Calculated properties

Within r2SCAN, substitutional ruthenium on the platinum site in L12 Fe3Pt (space group Pm-3m, no. 221) (1 in 8) is found to have a density of states N(E) averaged over approximately EF ± 0.4 eV of 0.853 states/eV per atom, a spin polarisation in the vicinity of the Fermi level of -71.22 % and a highest spin magnetic moment among all atomic sites of 3.126 μB.